gas-phase reaction Co(iPr-amd)2 → Co(iPr-amd)(CH3) + CH3CH(CH3)NC(CH3)NCHCH3, iPr-amd: N,N'-diisopropylacetamidinate / transition-state theory on ωB97M-V//PBE0-D3(BJ) with Lindemann falloff (remark: this method missed its lab check on main-group rates; the saddle lies below the separated products) / log10 k(T, p) in s⁻¹ for T = 300 °C, p = 100 Pa, bath gas N2: -7.3
the reaction AlH3Cl* → AlH2Cl* + H* on Al-terminated θ-CuAl2(001) / RPBE//rev-vdW-DF2 (remark: this method puts whole depositions too far uphill) / energy of reaction with all species adsorbed separately: 0.14 eV
O vacancy in the interfacial region of orthorhombic Hf0.5Zr0.5O2(100) on amorphous SiO2, 4.6 Å from interface 2 in a-SiO2, coordinated by 2 Si / HSE06 hybrid DFT (remark: one site in one model) / net magnetic moment (spin only) in charge state +1: 1 μ_B / shortest Si-Si distance across the vacancy in charge state +1: 4.34 Å / largest Hirshfeld atomic magnetic moment, on Si, in charge state +1: 0.70 μ_B
(Y, Nb) co-doped monoclinic HfO2 (P21/c) with 6.25% Y and 6.25% Nb on the cation sites, no applied stress, one SQS realization with cell contents Hf28Y2Nb2O64 / HSE06 on r²SCAN+rVV10 geometries (remark: not checked against measurements) / calculated bandgap energy (counting any defect levels): 4.56 eV
hydroxylated α-cristobalite SiO2(101) (single silanols, 4.9 OH/nm²), surface O atom (bonded to Si, and to Mo of the adsorbate; 0.2 Å above the adsorbate-free surface's top heavy atom) beside the adsorbed product of the step O-H* + Mo(NtBu)2(NMe2)2 → O-Mo(NtBu)(NHtBu)(NMe2)2*, coverage 0.61 × 10¹⁴ cm⁻² / r²SCAN ΔSCF on r²SCAN+rVV10 geometries (remark: its lab check passed, but had no case like this; the product may have lower forms) / O 1s core ionization energy (relative to the vacuum level of the surface with no adsorbate, calibrated using one experimental peak): 535.61 eV / O 1s CLS relative to the substrate component: -2.37 eV / O 1s initial-state shift vs. the substrate line: -1.40 eV / screening component of the substrate-referenced oxygen 1s binding-energy shift: -0.97 eV
cubic dysprosia, C substituting for O / r2SCAN meta-GGA (remark: the spin is unsure) / number of unpaired spins in charge state +4: 0.0 / number of unpaired spins in charge state +3: 1 / number of unpaired spins in charge state +2: 2 / number of unpaired spins in charge state 0: 2 / number of unpaired spins in charge state -1: 1 / number of unpaired spins in charge state -2: 0.0
niobium arsenide (space group I41md, no. 109), free-standing 0.59 nm thick (001) film, 4 atomic planes, different top and bottom terminations (top: Nb), ordered array of 8.3 O adatoms per nm² on the upper surface / r2SCAN meta-GGA / density of states at the Fermi energy per conductor atom: 0.343 states/(eV atom)
α-aluminum oxide (space group R-3c, no. 167), Cu interstitial defect, charge +2, spin 1/2, about Ci symmetry, nucleus: Al with 6 O at 1.82 to 2.07 Å, 3.7 Å from the atom with the most spin, mean of 4 alike / r²SCAN on HSE06 geometries / quadrupole coupling constant CQ(²⁷Al): 3.01 MHz / ∫(ρ↑ − ρ↓) dV over the atom's Voronoi cell: 0.002 electrons
4H-SiC(0001) passivated with one OH group per surface silicon, band of the O-H stretch of hydrogen-bonded OH bonded to Si (one mode per cell) at the reacting site after the step O-H* + SiMe3(NMe2) → O-SiMe3* + HNMe2, 1.0 nm² per periodic cell / DFT (PBEsol) (remark: an idealized termination; the product may have lower forms) / harmonic vibrational frequency: 3563 1/cm
clean Cu(111), surface Cu atom (bonded to 9 Cu, and to Br of the adsorbate; level with the adsorbate-free surface's top heavy atom; one of 4 alike) beside intact adsorbed HfBr4, coverage 1.14 × 10¹⁴ cm⁻² / r²SCAN on r²SCAN+rVV10 geometries / Bader charge on Cu in the ground state: 0.05 e / net Bader charge of the core-ionized copper atom, core-hole charge included: 0.55 e
SiHOH* → SiOH* + H* on Mo(111) / rev-vdW-DF2 (remark: this method missed its lab check) / reaction barrier measured from the adsorbed reactant: 0.12 eV
the reaction SiFCH3* → SiCH3* + F* on Si-terminated CoSi2(111) / RPBE//rev-vdW-DF2 (remark: not checked against measurements) / energy of reaction with all species adsorbed separately: 0.01 eV
pseudomorphic Ni film on Ti(0001) / rev-vdW-DF2 (remark: the same calculation in r2SCAN+rVV10 missed its lab check on wetting; the program warned about an electronic state; the slab's magnetism may be an artefact) / adsorption energy per atom of the first monolayer, free-atom reference (positive = exothermic): 5.27 eV
monoclinic hafnia, B substituting for Hf, spin magnetic moments of 1 and 0 μB in charge states 0 and -1, respectively / HSE06 hybrid DFT (remark: it has rearranged away from the named sites; from an extrapolated curve; such barriers missed their lab check, and real ones can be far lower) / activation barrier for capture of an electron at charge 0, Marcus model: 2.34 eV
tungsten substituting for indium near the interface of amorphous HfO2 on amorphous In3GaZn2O8, 6.6 Å deep in a-In3GaZn2O8, measured from interface 1 / r2SCAN meta-GGA (remark: one site in one model; shallow levels aren't counted) / most stable charge state over the full EF range of the a-In3GaZn2O8 bandgap: 3 e
melt-quenched amorphous InGaZnO4 (quench rate 3 K/ps), Zn atom (bonded to 5 O; to 4 O without the defect; 3.83 Å from the defect) at interstitial H (charge -1; as H on metal; nearest metals Zn at 1.8 Å, In at 1.9 Å, Zn at 2.5 Å, In at 3.4 Å and Zn at 3.5 Å) / HSE06 on r²SCAN geometries (remark: such values missed their lab check; a learned potential made the glass; usually not the lowest form at this charge; includes a lasting rearrangement of the glass) / ⁶⁷Zn NQCC (C_Q): 26.1 MHz